First-principles data

compound	case	theory	result
the product complex of the gas-phase ligand exchange Rh(Me-amd)(CO)2 + AlH3 → RhH(CO)2 + AlH2(Me-amd)	singlet; Me-amd: N,N'-dimethylacetamidinate	ωB97X-D3(BJ)	S − S(separated reactants) at 298 K and 1 bar -138.4 J/(mol K); internuclear distance R(Rh–Al) of the additional bond between the two reactant fragments 2.50 Å; order of the additional rhodium-aluminum bond between the two reacting species from Mayer analysis 0.49; internuclear distance R(Rh–H) of the additional bond between the two reactant fragments 1.66 Å; order of the additional rhodium-hydrogen bond between the two reacting species from Mayer analysis 0.55; Hirshfeld group charge Q of the atoms originating from the first reactant 0.04 e
intermediate in the gas-phase exchange of ligands between Nb(CH3O)5 and BH3 to give NbH(CH3O)4 and BH2OCH3	in the singlet state, with the new bonds and those yet to be cleaved	ωB97X-D3(BJ)	S − S(separated reactants) at 298 K and 1 bar -171.3 J/(mol K); internuclear distance R(Nb–B) of the additional bond between the two reactant fragments 2.63 Å; order of the additional niobium-boron bond between the two reacting species from Mayer analysis 0.21; Hirshfeld group charge Q of the atoms originating from the first reactant 0.27 e
reactant complex of the gas-phase protolysis Ir(EtCp)(cod) + CH3OH → Ir(CH3O)(cod) + EtCpH	singlet; EtCpH: 1-ethylcyclopentadiene, cod: 1,5-cyclooctadiene	ωB97X-D3(BJ)	S − S(separated reactants) at 298 K and 1 bar -151.2 J/(mol K); Hirshfeld group charge Q of the atoms originating from the first reactant 0.05 e
initial complex formed between SiH2Cl2 and N2H4 in the gas phase before protolytic cleavage to SiH2ClNHNH2 and HCl	in the singlet electronic state	ωB97X-D3(BJ)	S − S(separated reactants) at 298 K and 1 bar -147.4 J/(mol K); Hirshfeld group charge Q of the atoms originating from the first reactant -0.21 e
the product complex of the gas-phase reaction Si(CH3)3(N(CH3)2) + Si(O)(OSiH3)3 → Si(CH2)(CH3)2(N(CH3)2) + Si(OH)(OSiH3)3	doublet; second reactant: a molecular model of a non-bridging oxygen, which is an Si-O radical; surface modeled: silica	ωB97X-D3(BJ)	S − S(separated reactants) at 298 K and 1 bar -212.5 J/(mol K); Hirshfeld group charge Q of the atoms originating from the first reactant 0.30 e; net spin population on the first reactant fragment 0.97
an intermediate of the gas-phase ligand exchange WO2Cl2 + BH3 → WH(O)2Cl + BH2Cl	singlet, whose only reacting bonds are the old W-Cl and the new W-H, off the path	ωB97X-D3(BJ)	S − S(separated reactants) at 298 K and 1 bar -129.2 J/(mol K); internuclear distance R(O–B) of the additional bond between the two reactant fragments 1.36 Å; order of the additional oxygen-boron bond between the two reacting species from Mayer analysis 1.09; Hirshfeld group charge Q of the atoms originating from the first reactant -0.08 e
post-reactive complex for Zn(C2H5)2 + BH3 → ZnH(C2H5) + BH2CH2CH3 (ligand exchange, gas phase)	in the singlet electronic state	ωB97X-D3(BJ)	S − S(separated reactants) at 298 K and 1 bar -153.5 J/(mol K); internuclear distance R(Zn–B) of the additional bond between the two reactant fragments 2.14 Å; order of the additional zinc-boron bond between the two reacting species from Mayer analysis 0.29; internuclear distance R(Zn–H) of the additional bond between the two reactant fragments 1.78 Å; order of the additional zinc-hydrogen bond between the two reacting species from Mayer analysis 0.36; Hirshfeld group charge Q of the atoms originating from the first reactant 0.25 e
reactant complex of the gas-phase oxidative addition Ir(MeCp) + SiH2Cl2 → Ir(SiH2Cl)(MeCp)Cl	triplet multiplicity	ωB97X-D3(BJ)	S − S(separated reactants) at 298 K and 1 bar -150.4 J/(mol K); Hirshfeld group charge Q of the atoms originating from the first reactant 0.04 e; net spin population on the first reactant fragment 1.98
product complex of the gas-phase ligand exchange AlCl3 + Al(N(CH3)2)3 → Al(N(CH3)2)Cl2 + Al(N(CH3)2)2Cl	in the singlet electronic state	ωB97X-D3(BJ)	S − S(separated reactants) at 298 K and 1 bar -204.7 J/(mol K); internuclear distance R(Al–N) of the additional bond between the two reactant fragments 1.92 Å; order of the additional aluminum-nitrogen bond between the two reacting species from Mayer analysis 0.72; Hirshfeld group charge Q of the atoms originating from the first reactant -0.24 e
post-reactive complex for Ga(CH3)3 + AlI3 → Ga(CH3)2I + Al(CH3)I2 (ligand exchange, gas phase)	in the singlet electronic state	ωB97X-D3(BJ)	S − S(separated reactants) at 298 K and 1 bar -170.1 J/(mol K); internuclear distance R(Ga–I) of the additional bond between the two reactant fragments 2.70 Å; order of the additional gallium-iodine bond between the two reacting species from Mayer analysis 0.53; Hirshfeld group charge Q of the atoms originating from the first reactant -0.05 e
the reactant complex of the gas-phase insertion RuCl2(CO)3 + SiH2 → Ru(SiH2Cl)Cl(CO)3	singlet	ωB97X-D3(BJ)	S − S(separated reactants) at 298 K and 1 bar -166.1 J/(mol K); internuclear distance R(Ru–H) of the additional bond between the two reactant fragments 1.72 Å; order of the additional ruthenium-hydrogen bond between the two reacting species from Mayer analysis 0.49; Hirshfeld group charge Q of the atoms originating from the first reactant 0.07 e
the product complex of the gas-phase ligand exchange Cu(iPr-amd) + Al(CH3)2Cl → CuCl + Al(iPr-amd)(CH3)2	singlet; iPr-amd: N,N'-diisopropylacetamidinate	ωB97X-D3(BJ)	S − S(separated reactants) at 298 K and 1 bar -206.8 J/(mol K); internuclear distance R(Cu–Al) of the additional bond between the two reactant fragments 2.58 Å; order of the additional copper-aluminum bond between the two reacting species from Mayer analysis 0.20; internuclear distance R(Cu–C) of the additional bond between the two reactant fragments 2.06 Å; order of the additional copper-carbon bond between the two reacting species from Mayer analysis 0.54; internuclear distance R(Cu–H) of the additional bond between the two reactant fragments 1.93 Å
pre-reaction complex for the gas-phase abstraction reaction Zn(C2H5)2 + OH → Zn(C2H4)(C2H5) + H2O	doublet state	ωB97X-D3(BJ)	S − S(separated reactants) at 298 K and 1 bar -118.7 J/(mol K); internuclear distance R(Zn–O) of the additional bond between the two reactant fragments 1.80 Å; order of the additional zinc-oxygen bond between the two reacting species from Mayer analysis 0.94; Hirshfeld group charge Q of the atoms originating from the first reactant 0.35 e; net spin population on the first reactant fragment 0.99
reactant complex of the gas-phase ligand exchange Al(CH3CH(CH3)O)(CH3)2 + BH3 → AlH(CH3)2 + BH2OCH(CH3)2	in the singlet electronic state	ωB97X-D3(BJ)	S − S(separated reactants) at 298 K and 1 bar -179.5 J/(mol K); internuclear distance R(Al–B) of the additional bond between the two reactant fragments 2.17 Å; order of the additional aluminum-boron bond between the two reacting species from Mayer analysis 0.34; internuclear distance R(C–B) of the additional bond between the two reactant fragments 1.70 Å; order of the additional carbon-boron bond between the two reacting species from Mayer analysis 0.82; Hirshfeld group charge Q of the atoms originating from the first reactant 0.22 e
reactant complex of the gas-phase oxygen transfer Ir(C2H4)Cp + N2O → IrO(C2H4)Cp + N2	in the singlet electronic state	ωB97X-D3(BJ)	S − S(separated reactants) at 298 K and 1 bar -159.2 J/(mol K); internuclear distance R(Ir–N) of the additional bond between the two reactant fragments 1.99 Å; order of the additional iridium-nitrogen bond between the two reacting species from Mayer analysis 0.54; Hirshfeld group charge Q of the atoms originating from the first reactant -0.05 e
the reactant complex of the gas-phase reaction Hf(MeCp)2(CH3)2 + HOSiH2OSiH2OH → Hf(OSiH2OSiH2OH)(MeCp)(CH3)2 + MeCpH	singlet; second reactant: a molecular model of a pair of neighbouring silanols; surface modeled: silica; MeCpH: 1-methylcyclopentadiene	ωB97X-D3(BJ)	S − S(separated reactants) at 298 K and 1 bar -180.4 J/(mol K); Hirshfeld group charge Q of the atoms originating from the first reactant 0.09 e
product complex of the gas-phase ligand exchange SiH(N(CH3)2)3 + AlH3 → SiH2(N(CH3)2)2 + AlH2(N(CH3)2)	in the singlet electronic state	ωB97X-D3(BJ)	S − S(separated reactants) at 298 K and 1 bar -179.0 J/(mol K); internuclear distance R(N–Al) of the additional bond between the two reactant fragments 1.97 Å; order of the additional nitrogen-aluminum bond between the two reacting species from Mayer analysis 0.59; Hirshfeld group charge Q of the atoms originating from the first reactant 0.10 e
initial complex formed between WCl6 and N2H4 in the gas phase before protolytic cleavage to W(NH2NH)Cl5 and HCl	in the singlet electronic state	ωB97X-D3(BJ)	S − S(separated reactants) at 298 K and 1 bar -156.6 J/(mol K); Hirshfeld group charge Q of the atoms originating from the first reactant -0.25 e
the reactant complex of the gas-phase ligand exchange TaI5 + AlH(CH3)2 → TaHI4 + Al(CH3)2I	singlet	ωB97X-D3(BJ)	S − S(separated reactants) at 298 K and 1 bar -163.3 J/(mol K); Hirshfeld group charge Q of the atoms originating from the first reactant 0.30 e
the reactant complex of the gas-phase reaction MoCl5 + HOSiH2OSiH2OH → Mo(OSiH2OSiH2OH)Cl4 + HCl	doublet; second reactant: a molecular model of a pair of neighbouring silanols; surface modeled: silica	ωB97X-D3(BJ)	S − S(separated reactants) at 298 K and 1 bar -186.9 J/(mol K); Hirshfeld group charge Q of the atoms originating from the first reactant -0.14 e; net spin population on the first reactant fragment 1.00
the product complex of the gas-phase ligand exchange MoF6 + Al(C2H5)3 → Mo(C2H5)F5 + Al(C2H5)2F	singlet	ωB97X-D3(BJ)	S − S(separated reactants) at 298 K and 1 bar -192.3 J/(mol K); internuclear distance R(Mo–H) of the additional bond between the two reactant fragments 2.40 Å; order of the additional molybdenum-hydrogen bond between the two reacting species from Mayer analysis 0.12; internuclear distance R(F–Al) of the additional bond between the two reactant fragments 1.82 Å; order of the additional fluorine-aluminum bond between the two reacting species from Mayer analysis 0.54; Hirshfeld group charge Q of the atoms originating from the first reactant -0.15 e
intermediate in the gas-phase exchange of ligands between InCl3 and AlI3 to give InCl2I and AlClI2	in the singlet state, with the new bonds and those yet to be cleaved	ωB97X-D3(BJ)	S − S(separated reactants) at 298 K and 1 bar -161.9 J/(mol K); Hirshfeld group charge Q of the atoms originating from the first reactant -0.04 e
intermediate of the gas-phase ligand exchange TiCl4 + Al(N(CH3)2)3 → Ti(N(CH3)2)Cl3 + Al(N(CH3)2)2Cl	in the singlet state, with the new bonds and those yet to be cleaved	ωB97X-D3(BJ)	S − S(separated reactants) at 298 K and 1 bar -183.3 J/(mol K); Hirshfeld group charge Q of the atoms originating from the first reactant -0.09 e
the reactant complex of the gas-phase reaction HN(CH3)2 + Si(OCH3)(OSiH3)3 → CH3OH + Si(OSiH3)3(N(CH3)2)	singlet; second reactant: a molecular model of a methoxy group; surface modeled: silica	ωB97X-D3(BJ)	S − S(separated reactants) at 298 K and 1 bar -190.6 J/(mol K); Hirshfeld group charge Q of the atoms originating from the first reactant 0.10 e
the reactant complex of the gas-phase insertion PtCl2(CO)2 + SiF2 → Pt(SiClF2)Cl(CO)2	singlet	ωB97X-D3(BJ)	S − S(separated reactants) at 298 K and 1 bar -150.7 J/(mol K); Hirshfeld group charge Q of the atoms originating from the first reactant 0.20 e
the reactant complex of the gas-phase abstraction Ru(chd)(CO)3 + H → Ru(cyclo[CH2CHCHCHCHCH])(CO)3 + H2	doublet; chd: 1,3-cyclohexadiene	ωB97X-D3(BJ)	S − S(separated reactants) at 298 K and 1 bar -76.9 J/(mol K); internuclear distance R(Ru–H) of the additional bond between the two reactant fragments 1.62 Å; order of the additional ruthenium-hydrogen bond between the two reacting species from Mayer analysis 0.84; Hirshfeld group charge Q of the atoms originating from the first reactant 0.10 e; net spin population on the first reactant fragment 0.99
the reactant complex of the gas-phase reaction HfCl4 + Si(NH2)4 → Hf(NHSi(NH2)3)Cl3 + HCl	singlet; second reactant: a molecular model of an amino group; surface modeled: silicon nitride	ωB97X-D3(BJ)	S − S(separated reactants) at 298 K and 1 bar -174.8 J/(mol K); internuclear distance R(Hf–N) of the additional bond between the two reactant fragments 2.36 Å; order of the additional hafnium-nitrogen bond between the two reacting species from Mayer analysis 0.43; Hirshfeld group charge Q of the atoms originating from the first reactant -0.43 e
encounter complex in the gas-phase silyl-transfer reaction between Ta(CH3)3Cl2 and Si2H6 yielding Ta(SiH3)(CH3)3Cl and SiH3Cl	in the singlet electronic state	ωB97X-D3(BJ)	S − S(separated reactants) at 298 K and 1 bar -131.4 J/(mol K); Hirshfeld group charge Q of the atoms originating from the first reactant 0.03 e
the reactant complex of the gas-phase oxidative addition Ir(acac)(CO) + CH3OH → IrH(CH3O)(acac)(CO)	singlet; acac: acetylacetonate	ωB97X-D3(BJ)	S − S(separated reactants) at 298 K and 1 bar -165.5 J/(mol K); Hirshfeld group charge Q of the atoms originating from the first reactant -0.24 e
reactant complex of the gas-phase ligand exchange MoH2Cp2 + AlCl3 → MoHCp2Cl + AlHCl2	in the singlet electronic state	ωB97X-D3(BJ)	S − S(separated reactants) at 298 K and 1 bar -168.7 J/(mol K); internuclear distance R(Mo–Al) of the additional bond between the two reactant fragments 2.76 Å; order of the additional molybdenum-aluminum bond between the two reacting species from Mayer analysis 0.47; internuclear distance R(H–Al) of the additional bond between the two reactant fragments 2.01 Å; order of the additional hydrogen-aluminum bond between the two reacting species from Mayer analysis 0.19; Hirshfeld group charge Q of the atoms originating from the first reactant 0.51 e
entrance-channel complex of the gas-phase HfI4 + H → HfI3 + HI abstraction	doublet state	ωB97X-D3(BJ)	S − S(separated reactants) at 298 K and 1 bar -73.7 J/(mol K); internuclear distance R(Hf–H) of the additional bond between the two reactant fragments 1.99 Å; order of the additional hafnium-hydrogen bond between the two reacting species from Mayer analysis 0.50; Hirshfeld group charge Q of the atoms originating from the first reactant 0.03 e; net spin population on the first reactant fragment 0.72
pre-reaction complex of the gas-phase reaction Si(OCH3)3(CH2CH2CH3) + Si(OH)2(OSiH3)2 → Si(OCH3)2(CH2CH2CH3)(OSi(OH)(OSiH3)2) + CH3OH	singlet; second reactant: a molecular model of a geminal silanol; surface modeled: silica	ωB97X-D3(BJ)	S − S(separated reactants) at 298 K and 1 bar -216.7 J/(mol K); Hirshfeld group charge Q of the atoms originating from the first reactant 0.17 e